Computed values

formula & space group & system & theory & remark & result \\
\hline
H atom adsorbed on Ru(0001) at a CN precoverage of 2.5 nm⁻² & - & in-plane cell area 1.59 nm² & rev-vdW-DF2 & - & closest H(ads)–Ru(surf) contact 1.90 angstrom \\
reaction AlCl* → Al* + Cl* on Al/Ni-terminated NiAl(110) precovered with 10.7 O per nm² & - & in-plane cell area 0.94 nm² & RPBE//rev-vdW-DF2 & the surface itself rearranges; any barrier to entering the layer is left out; only an estimate, as no saddle converged; the top lies below the separated reactants or products & saddle-point energy with respect to the gaseous reactant -2.20 eV \\
Mo substituting for Ta in amorphous Ir$_{45}$Ta$_{55}$ & - & mean across local environments, one per site & RPBE on r2SCAN geometries & not checked against measurements; a learned potential made the glass; only 2 sites gave a value & substitutional formation energy referenced to bulk Mo and bulk Ta 0.17 eV \\
amorphous Al$_2$O$_3$ bearing 7.2 fluorine atoms per square nanometer & - & Si atom (bonded to N and 3 C) of intact adsorbed SiMe3(NMe2), adsorbed at a surface density of 0.90 × 10¹⁴ per cm² & r2SCAN on r2SCAN+rVV10 geometries & one small patch, and a learned potential made the glass; the surface is metastable, as it has a lower form; a bond of the surface opens & Q$_{Bader}$ of Si (ground state) 2.83 e; QTAIM charge of Si in the presence of the core hole, including the hole's charge 1.97 e; change in adsorbate Bader electron population from the ground state to the core-hole state (overestimates electron transfer) 0.08 \\
monoclinic HfO2 & P21/c & interstitial H, charge -1 & DFT-PBEsol & - & minimum hydrogen–hafnium separation r$_{min}$ 1.99 angstrom; bond-stretching force constant k between H and its nearest Hf neighbor 2.9 eV/Å²; d(H–Hf) for the 2nd closest Hf atom 2.03 angstrom; H–Hf stretching force constant for the 2nd nearest Hf atom 2.0 eV/Å²; minimum hydrogen–oxygen separation r$_{min}$ 2.11 angstrom; bond-stretching force constant k between H and its nearest O neighbor 2.5 eV/Å² \\
amorphous In2O3 & - & In atom (bonded to 5 O; 3.10 Å from the defect) at interstitial H (charge -1; as H on metal; nearest metals In at 1.9 Å, In at 2.0 Å, In at 2.9 Å, In at 3.1 Å and In at 3.1 Å) & LAK on r2SCAN geometries & such values missed their lab check, which had only other elements; a learned potential made the glass; usually not the lowest form at this charge & ¹¹⁵In quadrupole coupling C_Q (eQV_zz/h) 309 MHz \\
alpha-quartz SiO$_2$ & P3$_2$21, trigonal & H–Ge defect pair ($\mathrm{H_{i}}$–$\mathrm{Ge_{Si}}$), charge -1, C1 symmetry, atom: the defect's H, with 1 O as neighbours & DFT (r2SCAN) & the structure may be metastable in r2SCAN & Einstein wavenumber ν̃_E in the stiffest direction with the remaining atoms held fixed 3199 cm⁻¹; middle principal Einstein frequency of the atom with the rest of the lattice held fixed 958 cm⁻¹; ν̃_E (softest axis, all other atoms fixed) 764 cm⁻¹ \\
GaAs & F-43m & Al on Ga's site at the coherent twin boundary on (111), a rotation twin, charge 0 & r2SCAN (VASP) & - & relaxation volume at a bulk-like site far from the fault plane 0.2 Å^3 \\
Al-doped polar orthorhombic ZrO$_2$ (Pca2₁) with Al on 6.25% of cation sites and charge-compensating vacancies on 1.56% of O sites & - & (111) thin film, in-plane biaxial strain -1%, one Zr$_{30}$Al$_2$O$_{63}$ quasirandom supercell, homogeneous ferroelectric switching along the Pbcm path in which O²⁻ penetrates the cation planes & r2SCAN+rVV10 & not checked against measurements; the polar phase is strongly distorted & ΔE$_{sw}$ (switching barrier) 121.1 meV per formula unit; energy offset of the reversed-polarization state from the starting state, without dopant migration 14.3 meV per formula unit; P$_s$ along c (ΔP/2) 74.0 μC/cm²; OOP spontaneous polarization 43.8 μC/cm² \\
an O vacancy near the interface of monoclinic HfO2(001) on amorphous SiO2 & - & 1.9 Å into the amorphous SiO2 from interface 2, at a site bonded to 2 Si & HISS & one site in one model; a metastable level in HSE06; a nearby site is lower; a lower state of another sort isn't counted; the same calculation in HSE06 missed its lab check & thermodynamic transition level ε(+2/+1) referenced to the valence band maximum of monoclinic HfO$_2$ 4.67 eV \\
dissociative ionization of gas-phase WOCl$_4$ by electron impact to give WCl$_4$⁺ + O + 2e⁻ & - & - & PBE0-D3(BJ)//ωB97X-D3(BJ) & not checked against measurements & thermochemical threshold E$_{th}$(0 K) 14.02 eV \\
intermetallic CuAl$_2$ & I4/mcm, tetragonal & Ru substitutional on Cu (RuCu) & LAK + defect scattering theory & not checked against measurements & direction-averaged residual resistivity per atomic percent in the dilute limit 8.05 μΩ cm per at.% \\
an O vacancy with added N near the interface of amorphous Al2O3 on amorphous InGa3Zn2O8 & - & 5.2 Å into the amorphous Al2O3 from interface 1 & HISS & one site in one model; a lower structure may be missing; not checked against measurements & passivation energy with respect to molecular N$_2$ for E$_F$ at midgap of amorphous InGa$_3$Zn$_2$O$_8$ (exothermic < 0) 2.19 eV; reaction energy of passivation by NH$_3$ with release of 3/2 H$_2$, Fermi level at midgap of amorphous InGa$_3$Zn$_2$O$_8$ (negative = exothermic) 3.41 eV \\
pair of neutral Sb and La atoms in vacuum & - & lowest state found, referenced to the free atoms & scalar-relativistic ωB97M-V & not checked against measurements & E$_{int}$ at R = 0.35 Å 10251.0 eV; E$_{int}$ at R = 0.4 Å 7136.6 eV; E$_{int}$ at R = 0.45 Å 5104.5 eV; E$_{int}$ at R = 0.5 Å 3736.7 eV; E$_{int}$ at R = 0.6 Å 2051.1 eV; E$_{int}$ at R = 0.7 Å 1227.7 eV \\
amorphous InGaZnO_x (In/Ga/Zn molar ratio 1/1/2) & - & interstitial H (charge 0; as H on metal; nearest metals Zn at 1.7 Å, Zn at 2.0 Å, Ga at 2.6 Å, Ga at 3.3 Å and In at 3.3 Å) & DFT (r2SCAN) & not checked against measurements; a learned potential made the glass; the structure isn't a minimum in HSE06; this form is never the stable one in HSE06 & rms width of the whole ESR spectrum from In, Ga and H hyperfine coupling 16.5 mT; standard deviation of the complete electron paramagnetic resonance line shape from hyperfine coupling to all indium, gallium and hydrogen nuclei but the single largest contributor 9.5 mT; participation ratio P of the spin distribution (~160-atom cell, whole cell = 1) 0.032 \\
Al(C$_2$H$_5$)Cl$_2$ on the γ-TiAl(110) surface terminated by Al & - & - & rev-vdW-DF2 & this method missed its lab check & E$_{ad}$ (negative = bound) -1.80 eV; E$_{form}$ using solid Al and CH$_4$, HCl and H$_2$ gases as references -2.56 eV \\
intermetallic LaGaBi$_2$ & P6/mmm, hexagonal & crystal structure from r2SCAN & HSE06 + Boltzmann transport with a constant mean free path & not checked against measurements; without dispersion, so weakly bound layers or chains may lie too far apart & transverse orbital magnetoresistance Δρ/ρ at Bλ = 100 T nm (averaged over three axes) 11 %; transverse orbital magnetoresistance Δρ/ρ at Bλ = 1000 T nm (averaged over three axes) 190 %; ordinary (orbital) longitudinal magnetoresistance averaged over three axes at a field–mean-free-path product of 100 T nm 5.8 %; ordinary (orbital) longitudinal magnetoresistance averaged over three axes at a field–mean-free-path product of 1000 T nm 65 % \\
Ir self-diffusion along the coincidence interface of Ir(111) with N-terminated TiN(111) & - & matched at 16:13 surface cells, rotated by 13.9°, TiN strained by 0.8% and 0.8% & RPBE & the same calculation in r2SCAN missed its lab check; an idealized interface & E$_m$ of the Ir vacancy along [$\bar{1}$01] 1.82 eV; E$_m$ of the Ir vacancy along [1$\bar{2}$1] 1.82 eV; Ir self-interstitial migration energy along [$\bar{1}$01] 1.50 eV; Ir self-interstitial migration energy along [1$\bar{2}$1] 1.50 eV \\
surface reaction H$_2$O_ads → OH_ads + H_ads on RhAl(110), Al/Rh termination & - & - & rev-vdW-DF2 & not checked against measurements & reaction energy relative to isolated adsorbed species, without coadsorbate interactions -0.64 eV \\
the reaction Ru(EtCp)2(g) + AlH3(N(CH3)3)(g) → RuAl(s) + 2 cyclo[C(CHCH3)CHCHCHCH](g) + N(CH3)3(g) + 5/2 H2(g) & - & - & ωB97M(2) with measured sublimation enthalpies and rev-vdW-DF2's formation energy of the solid & the same calculation in ωB97M-V missed its lab check & heat of reaction at 298 K (ΔH) 2.17 eV \\
amorphous InGaZnO_x (In/Ga/Zn molar ratio 2/1/1) & - & In atom (bonded to 5 O; 2.89 Å from the defect) at interstitial H (charge +1; as a hydroxyl; nearest metals In at 2.6 Å, In at 2.8 Å, Ga at 2.8 Å, In at 2.9 Å and Ga at 3.1 Å) & DFT (r2SCAN) & not checked against measurements; a learned potential made the glass; without the cell's charged background, about 0.2 eV higher per unit of positive charge; with the core hole its sign may differ & initial-state In 1s core-level binding energy shift relative to the In average in the defect-free film 0.39 eV; initial-state indium 1s core-electron binding energy minus that of the same atom without the defect 0.14 eV \\
H-transfer step from adsorbed C$_2$H$_4$ to the W(110) surface, C$_2$H$_4$* → CH$_2$CH* + H* & - & - & optB88-vdW//rev-vdW-DF2 & the same calculation in rev-vdW-DF2 missed its lab check & energy barrier for the surface reaction from the adsorbed initial state 0.34 eV; saddle-point energy with respect to the gaseous reactant -1.36 eV \\
fluorine substituting for oxygen in amorphous InGaZnO$_4$ & - & O site, original bond lengths 1.86 Å (Ga), 1.97 Å (Zn), 2.21 Å (In) & DFT (r2SCAN) & a learned potential made the glass; not checked against measurements; one site in one model & O-vacancy filling reaction energy vs. ½F$_2$ (q$_{empty}$ = 0, q$_{filled}$ = +1, E$_F$ at CBM, favorable below zero) -4.90 eV; O-vacancy filling reaction energy vs. ½F$_2$ (q$_{empty}$ = +2, q$_{filled}$ = +1, E$_F$ at CBM, favorable below zero) -4.70 eV \\
amorphous InGaZnO_x (In/Ga/Zn molar ratio 5/1/3) & - & In atom (neighbours O at 2.16, 2.18, 2.22, 2.23, 2.46 and 2.53 Å; H at 1.78 Å; nearest metal Zn at 2.97 Å; 1.78 Å from the defect) at interstitial H (charge -1; as H on metal; nearest metals In at 1.8 Å, In at 2.1 Å, Zn at 2.3 Å, In at 3.2 Å and In at 3.3 Å) & HSE06 ΔSCF on r2SCAN geometries & not checked against measurements; a learned potential made the glass; usually not the lowest form at this charge; includes a lasting rearrangement of the glass; without the cell's charged background, about 0.2 eV higher per unit of positive charge & ΔBE(In 3d) relative to the In mean in the defect-free film -0.42 eV \\
(2×2)-O_fcc/Ir(111) at θ_O = 0.25 & - & surface Ir atom (bonded to 9 Ir, and to I of the adsorbate; 1.3 Å below the adsorbate-free surface's top heavy atom; one of 3 alike) beside reacted HI (split into I (on Ir) and H (on O)), adsorbed at a surface density of 0.98 × 10¹⁴ per cm² & r2SCAN ΔSCF on r2SCAN+rVV10 geometries & its lab check passed, but had no case like this; other products may be lower & Fermi-referenced Ir 4f7/2 XPS binding energy calibrated to a single measured peak 60.48 eV; Ir 4f7/2 BE shift from the substrate signal -0.33 eV; initial-state contribution to the substrate-referenced iridium 4f7/2 binding-energy shift -0.36 eV; final-state (screening) contribution to the Ir 4f7/2 binding energy shift from the substrate line 0.03 eV \\
ordered Sc$_{0.125}$Al$_{0.875}$N & Cm, monoclinic & Ru substitutional on Al (RuAl), ordered alloy, 2a site coordinated by 4 N at an average distance of 1.91 Å, under the growth conditions most favorable for this defect, Δμ_Ru = 0 eV and Δμ_Al = -2.23 eV relative to the elemental phases & r2SCAN with HSE06 band edges & the host itself is unstable; the chemical potentials are unsure; not checked against measurements & formation energy in the +2 charge state with the Fermi level at the valence band maximum -0.18 eV; formation energy in the +1 charge state with the Fermi level at the valence band maximum 1.18 eV; formation energy in the 0 charge state with the Fermi level at the valence band maximum 3.92 eV; formation energy in the -1 charge state with the Fermi level at the valence band maximum 7.49 eV; formation energy in the -2 charge state with the Fermi level at the valence band maximum 11.45 eV; ΔH$_f$ (E$_F$ = E$_{VBM}$ + E$_g$/2) 3.85 eV \\
GaAs (F-43m) at a substitutional Cd doping level of 3.4×10²⁰ cm⁻³ (Ga-site dopant fraction x = 1.56%) & - & neutral dopants arranged periodically, fixed undoped r2SCAN cell, without spin-orbit interaction & LAK on r2SCAN geometries & the same calculation in HSE06 missed its lab check & theoretical carrier-induced bandgap shift at matched hole density (undoped host, uniform neutralising background) 0.000 eV; increase in the optical gap ΔE$_g$,opt (undoped host, equal hole density in jellium) 0.281 eV; optical effective mass m*$_{opt}$ of the dopant-free host with as many holes and a uniform neutralizing background 0.411 m_0; unscreened plasma energy of the undoped host at the same hole concentration with a jellium background 1.07 eV \\
gaseous SbOBr2 & - & name: dibromooxoantimony & binary-encounter-Bethe (BEB) theory on Hartree-Fock orbitals with an ωB97M-V threshold & not checked against measurements; its ionization threshold is unsure & σ$_{ion}$ (total, electron impact, 100 eV) 11.9 Å²; σ$_{ion}$ (total, electron impact, 200 eV) 9.07 Å²; σ$_{ion}$ (total, electron impact, 500 eV) 5.17 Å²; σ$_{ion}$ (total, electron impact, 1000 eV) 3.10 Å² \\
clean MgO(100) slab & - & surface Mg atom (bonded to 5 O, and to O of the adsorbate; 0.1 Å above the adsorbate-free surface's top heavy atom; one of 2 alike) beside intact adsorbed CO2, adsorbed at a surface density of 0.71 × 10¹⁴ per cm² & PBEsol ΔSCF on r2SCAN+rVV10 geometries & - & Mg 2p3/2 BE shift from the substrate signal 0.79 eV \\
Pca2₁ HfO$_2$ with La on 6.25% and Ta on 6.25% of the cation sites & - & fully relaxed (zero stress), one Hf$_{28}$La$_2$Ta$_2$O$_{64}$ SQS realization, single ferroelectric domain, Voigt axes 1 ∥ long lattice vector and 3 ∥ P counted from fluorite & r2SCAN+rVV10 & not checked against measurements & piezoelectric coefficient d$_{33}$ -2.7 pm/V; piezoelectric coefficient d$_{31}$ -3.5 pm/V; piezoelectric coefficient d$_{32}$ -1.4 pm/V; piezoelectric coefficient d$_{15}$ -2.8 pm/V; piezoelectric coefficient d$_{24}$ 7.3 pm/V; clamped-film piezoelectric coefficient d33,f along c -4.27 pm/V \\
gaseous ZnEt(tBu)⁺ & - & doublet, cation of: (tert-butyl)(ethyl)zinc & ωB97X-D3(BJ) & - & shortest Zn–C bond length (central atom to ligand) 1.965 angstrom; maximum Zn–C distance (central atom to ligand) 2.157 angstrom; C-Zn-C bond angle 180 deg \\
gaseous GaOF & - & name: fluorooxogallium & binary-encounter-Bethe (BEB) theory on Hartree-Fock orbitals with an ωB97M-V threshold & not checked against measurements & electron collisional ionisation rate coefficient in a Maxwellian plasma with kT_e = 2 eV 1.1e-16 m³/s; electron collisional ionisation rate coefficient in a Maxwellian plasma with kT_e = 3 eV 9.3e-16 m³/s; electron collisional ionisation rate coefficient in a Maxwellian plasma with kT_e = 5 eV 6.2e-15 m³/s; electron collisional ionisation rate coefficient in a Maxwellian plasma with kT_e = 10 eV 3.3e-14 m³/s \\